Computed values

Compound  Space group  Method  N(E) within ~0.2 eV of E_F [states/eV per atom]
MgScRh₄  F-43m  HSE12+SOC  0.548